HSE gives In on Hf's site next to Ta on Hf's site in monoclinic HfO2 (space group P21/c) (charge +1, spin 1/2, about C1 symmetry, nucleus: O with 3 Hf at 2.04 to 2.19 Å, 2.7 Å from the atom with the most spin) an isotropic ¹⁷O hyperfine constant A_iso of -11.5 MHz, an A_dip(¹⁷O) (A∥ = A_iso + 2A_dip) of -10.7 MHz, a spin density integrated over the atom's Voronoi cell of 0.061 electrons, an atomic s spin population ρs (PAW sphere) of 0.002 electrons and a site-projected net spin of p character (PAW sphere) of 0.056 electrons.